| Compound | Symmetry | Case | Method | Result | measured |
|---|---|---|---|---|---|
| Ba3SrMo4O16 | P1, #1 | +0.75% equibiaxial strain in (010) | r2SCAN | strain energy 0.658 meV/atom; mean in-plane stress σ_∥ (positive = tensile) 0.845 GPa | - |
| Ge2Si | Imm2, #44 | P = 4 GPa | GFN1-xTB (tight binding) | volume per atom 22.4 Å³/atom | - |
| rock-salt SrTe | Fm-3m, #225 | - | PBEsol | density ρ 4.935 g/cm³; mean distance to the closest neighbouring atom 3.308 angstrom; unit cell dimension a 6.616 angstrom; mean distance between the tellurium site and the 6 closest atoms 3.308 angstrom | density 4.83 g/cm³ (rock-salt), a = 6.66 Å (cF8) |
| TaNbAs2 | Pmm2, #25 | - | LAK | N(E) within ~0.2 eV of E_F 0.158 states/eV per atom | - |